Ge2ZrSiN4 in I-4
functional: DFT (PBEsol)
density of states within about 0.2 eV of the Fermi level: 0.244 states/eV per atom

PbSn2Si in Pmm2, orthorhombic, +1.5% biaxial strain in the (001) plane, other dimensions held
functional: LAK
remark: doubtful
density of states within about 0.2 eV of the Fermi level: 0.094 states/eV per atom